DFT results

- a free-standing (001) film of 6 cation layers cut from α-PbO2-type (Pbcn) TiO2, indexed on a 4.5 × 5.5 × 4.9 Å cell, bare: r2SCAN+rVV10 (remark: this method missed its lab check) deviation of the cation interplanar spacing d_1,2 from its bulk value (planes indexed from the surface, averaged over the two film surfaces) -3.2 %, deviation of the cation interplanar spacing d_2,3 from its bulk value (planes indexed from the surface, averaged over the two film surfaces) 2.5 %, deviation of the cation interplanar spacing d_3,4 from its bulk value (planes indexed from the surface, averaged over the two film surfaces) -1.6 %
- freestanding Hf0.5Zr0.5O2 membrane with (111) faces and 5 cation layers, derived from the monoclinic P21/c polymorph, Hf and Zr in alternate planes, with 4 H2O taken up on each face per 49 Å² cell: r2SCAN+rVV10 (remark: not checked against measurements; sensitive to the arrangement of H) percent change in the distance between cation planes 1 and 2 with respect to the bulk (counting from the side with the higher vacuum level) 0.2 %, percent change in the distance between cation planes 2 and 3 with respect to the bulk (counting from the side with the higher vacuum level) 0.2 %, percent change in the distance between cation planes 3 and 4 with respect to the bulk (counting from the side with the higher vacuum level) 0.2 %, percent change in the distance between cation planes 4 and 5 with respect to the bulk (counting from the side with the higher vacuum level) 0.3 %